Computed values

Task: estimate the r²SCAN+rVV10 result for the band of the C-C stretch of CH3 bonded to C (mixed with the N-C stretch of CH2 bonded to C and N; the lower in wavenumber of 2 such; one mode per cell) at the reacting site after the step (O)2Hf(NEtMe)2* + H2O → (O)2Hf(NEtMe)(OH)* + HNEtMe (earlier: Hf(NEtMe)4 binds at O-H and loses NEtMe as HNEtMe, then the grafted group loses NEtMe as HNEtMe to another O-H) on a-SiO2 with 4.1 surface OH sites per nm² (1.5 nm² supercell) (remark: one small patch, and a learned potential made the glass; the product may have lower forms).
Answer: mean length of the stretching bonds 1.524 Å, Cartesian force constant between the bond's two atoms (along the bond) 17.8 eV/Å² and share of the named motion in the band 27 %